First-principles data

α-cristobalite SiO2(101) with 4.9 single silanols per nm², reaction O-SiMe2(NMe2)* + H2O → O-SiMe(NMe2)(OH)* + CH4 (co-reactant's ligand exchange; following O-H* + SiMe2(NMe2)2 → O-SiMe2(NMe2)* + HNMe2; the grafted Si is bonded to one O of the surface), 1.63 nm² cell | transition-state theory on ωB97M-V//r²SCAN+rVV10 (remark: r2SCAN+rVV10 missed its lab check on barriers; a higher saddle may lie on the way) | log₁₀ of the rate of crossing the barrier from the gas, per free site, in s⁻¹, at p = 1 Torr and T = 100 °C -21.7 | log₁₀ of the rate of crossing the barrier from the gas, per free site, in s⁻¹, at p = 1 Torr and T = 200 °C -16.7 | log₁₀ of the rate of crossing the barrier from the gas, per free site, in s⁻¹, at p = 1 Torr and T = 300 °C -13.5 | log₁₀ of the rate of crossing the barrier from the gas, per free site, in s⁻¹, at p = 1 Torr and T = 400 °C -11.2 | log10 of the rate constant in s⁻¹ from the adsorbed state at 100 °C -19.2 | log10 of the rate constant in s⁻¹ from the adsorbed state at 200 °C -12.5
chlorine-terminated Si(110) surface, reaction H(g) + Cl* → HCl(g) (abstraction by a radical) at a surface Si atom, surface supercell of 1.25 nm² | transition-state theory on HSE06-D3(BJ)//r²SCAN+rVV10 (remark: r2SCAN+rVV10 missed its lab check on barriers; includes the strain of a crowded layer) | log₁₀ of the rate of crossing the barrier from the gas, per free site, in s⁻¹, at p = 1 Torr and T = 400 °C 3.5 | log₁₀ of the rate of crossing the barrier from the gas, per free site, in s⁻¹, at p = 1 Torr and T = 600 °C 4.1 | log₁₀ of the rate of crossing the barrier from the gas, per free site, in s⁻¹, at p = 1 Torr and T = 800 °C 4.4 | log₁₀ of the rate of crossing the barrier from the gas, per free site, in s⁻¹, at p = 1 Torr and T = 1000 °C 4.7
(2×1) Si$_{0.5}$Ge$_{0.5}$(100) with one hydrogen atom chemisorbed on each atom of the surface dimers, etch step (*Ge)(*GeH)(*Si)SiH + HCl(g) → (*GeH)(*Si)SiHCl + *GeH (HCl breaking the Si-Ge back bond), Si site with initial bond lengths Si–H 1.49 Å, Si–Si 2.36 Å, Si–Ge 2.40 and 2.45 Å, cleavage of the 2.40 Å bond, 1.22 nm² surface cell | transition-state theory on HSE06-D3(BJ)//r²SCAN+rVV10 with a ωB97M-V cluster correction (remark: r2SCAN+rVV10 missed its lab check on barriers; a lower path may exist; one random arrangement of the alloy) | base-10 logarithm of the reaction rate in s⁻¹ per unoccupied site, starting from the gaseous reactant at 1 Torr and 25 °C -19.4 | base-10 logarithm of the reaction rate in s⁻¹ per unoccupied site, starting from the gaseous reactant at 1 Torr and 250 °C -9.7 | base-10 logarithm of the reaction rate in s⁻¹ per unoccupied site, starting from the gaseous reactant at 1 Torr and 600 °C -4.4 | log10 of the rate constant in s⁻¹ for reaction from the adsorbed state at 25 °C -13.5 | log10 of the rate constant in s⁻¹ for reaction from the adsorbed state at 250 °C -2.6